{"compound": "Sr2TlInBrCl5", "space_group": "P1, no. 1", "method": "PBEsol", "ε(0)": 11}
{"compound": "Mg4Zn2GeO8", "space_group": "I4/mmm", "method": "PBEsol", "ε(0)": 12}
{"compound": "Ca2SnF8", "space_group": "C2/m, no. 12", "method": "r2SCAN", "ε(0)": 7}
{"compound": "LaBiO2Se", "space_group": "P21/m", "system": "-1.5% uniaxial strain along [001]", "method": "PBEsol", "ε(0)": 28}
{"compound": "Na2LiInBr2Cl4", "space_group": "P1, no. 1", "system": "under uniaxial strain of -1.6% in the [100] direction", "method": "r2SCAN", "ε(0)": 6}
{"compound": "HfV2O7", "space_group": "Pa-3", "method": "PBEsol", "ε(0)": 15}
{"compound": "Ac2SeSBr2", "space_group": "P-4m2, no. 115", "method": "r2SCAN", "ε(0)": 13}
{"compound": "Mg3Te2S", "space_group": "Cc, no. 9", "system": "ε_biax = +1.5% in the (001) plane", "method": "r2SCAN", "ε(0)": 7}